* LiAgF<sub>4</sub> in P2<sub>1</sub>/c, +1.5% strain applied along the [100] axis: PET-MAD-S 1.6+D3(BJ) (machine-learned potential) E(ε) − E(0) 0.755 meV/atom, uniaxial stress (tension positive) 1.285 GPa
* RuCo3Si4 in R3, +4.5% biaxial strain in the (10-10) plane, other dimensions held: PBEsol (remark: doubtful) E(ε) − E(0) 66.67 meV/atom
* In<sub>3</sub>GaTe<sub>4</sub>, nanosheet, biaxially strained in plane by -1.5%: PET-OMAD-S+D3(BJ) (machine-learned potential) E(ε) − E(0) 3.225 meV/atom, mean in-plane stress (σ<sub>xx</sub> + σ<sub>yy</sub>)/2 (negative in compression) -0.940 N/m
* PbSn in R-3m, (10-10)-plane biaxial strain: +1.5%: MACE-MPA-0 (machine-learned potential) E(ε) − E(0) 1.881 meV/atom, mean biaxial stress (tension positive) 0.675 GPa